Calculated properties

Task: estimate the r²SCAN+U result for Cu$_{2}$Co$_{3}$O$_{8}$ (space group #2).
Answer: avg. Bader vol. (Cu) 7.9 Å^3, avg. Bader vol. (Co) 6.9 Å^3 and avg. Bader vol. (O) 10.1 Å^3

Task: estimate the r2SCAN meta-GGA result for MgAg8In2 (space group C2/m).
Answer: avg. Bader vol. (Mg) 6.2 Å^3, avg. Bader vol. (Ag) 19.5 Å^3 and avg. Bader vol. (In) 19.0 Å^3

Task: estimate the r²SCAN+rVV10 result for cubic rubidium hexabromostannate.
Answer: avg. Bader vol. (Rb) 29.2 Å^3, avg. Bader vol. (Sn) 14.3 Å^3 and avg. Bader vol. (Br) 37.3 Å^3

Q: What does r2SCAN meta-GGA give for BaPd$_{2}$P$_{4}$ (space group #139)?
A: The avg. Bader vol. (Ba) is 25.8 Å^3, the avg. Bader vol. (Pd) is 19.9 Å^3 and the avg. Bader vol. (P) is 18.5 Å^3.

Q: What does r2SCAN meta-GGA give for MgIn$_{3}$ (space group #221)?
A: The avg. Bader vol. (Mg) is 8.5 Å^3 and the avg. Bader vol. (In) is 29.6 Å^3.

Q: What does r2SCAN meta-GGA give for Y$_{4}$RhAg$_{3}$ (space group #123)?
A: The avg. Bader vol. (Y) is 16.5 Å^3, the avg. Bader vol. (Rh) is 28.2 Å^3 and the avg. Bader vol. (Ag) is 29.4 Å^3.

Q: What does r2SCAN meta-GGA give for Sr$_{4}$RhNbO$_{8}$ (space group #65)?
A: The avg. Bader vol. (Sr) is 16.6 Å^3, the avg. Bader vol. (Rh) is 11.1 Å^3, the avg. Bader vol. (Nb) is 8.6 Å^3 and the avg. Bader vol. (O) is 13.8 Å^3.

Task: estimate the r2SCAN meta-GGA result for FeCo$_{5}$Ge$_{3}$ (space group #193).
Answer: avg. Bader vol. (Fe) 10.4 Å^3, avg. Bader vol. (Co) 11.0 Å^3 and avg. Bader vol. (Ge) 13.2 Å^3

Q: What does r²SCAN+rVV10 give for C$_{12}$H$_{12}$ClNO$_{2}$S$_{3}$ (space group #2)?
A: The avg. Bader vol. (C) is 10.2 Å^3, the avg. Bader vol. (H) is 6.0 Å^3, the avg. Bader vol. (O) is 17.7 Å^3, the avg. Bader vol. (N) is 13.7 Å^3, the avg. Bader vol. (S) is 23.9 Å^3 and the avg. Bader vol. (Cl) is 31.4 Å^3.

Q: What does r2SCAN meta-GGA give for VPd$_{14}$Al (space group #123)?
A: The avg. Bader vol. (V) is 9.9 Å^3, the avg. Bader vol. (Pd) is 15.6 Å^3 and the avg. Bader vol. (Al) is 6.6 Å^3.

Q: What does r2SCAN meta-GGA give for Nb4Rh (space group Fmmm)?
A: The avg. Bader vol. (Nb) is 17.0 Å^3 and the avg. Bader vol. (Rh) is 17.6 Å^3.

Q: What does r2SCAN meta-GGA give for Mg2NiZn3 (space group R-3m)?
A: The avg. Bader vol. (Mg) is 6.3 Å^3, the avg. Bader vol. (Ni) is 19.9 Å^3 and the avg. Bader vol. (Zn) is 19.0 Å^3.

Q: What does r2SCAN meta-GGA give for LaZn$_{2}$Al$_{4}$ (space group #65)?
A: The avg. Bader vol. (La) is 23.0 Å^3, the avg. Bader vol. (Zn) is 21.8 Å^3 and the avg. Bader vol. (Al) is 16.2 Å^3.

Task: estimate the r2SCAN meta-GGA result for cubic DyCu4Ag (space group F-43m).
Answer: avg. Bader vol. (Dy) 15.2 Å^3, avg. Bader vol. (Cu) 13.6 Å^3 and avg. Bader vol. (Ag) 18.8 Å^3

Q: What does r2SCAN meta-GGA give for HfZrMnFe (space group #216)?
A: The avg. Bader vol. (Hf) is 16.5 Å^3, the avg. Bader vol. (Zr) is 15.5 Å^3, the avg. Bader vol. (Mn) is 18.8 Å^3 and the avg. Bader vol. (Fe) is 19.3 Å^3.

Q: What does r2SCAN meta-GGA give for SrCaPt (space group #62)?
A: The avg. Bader vol. (Sr) is 22.3 Å^3, the avg. Bader vol. (Ca) is 15.9 Å^3 and the avg. Bader vol. (Pt) is 46.9 Å^3.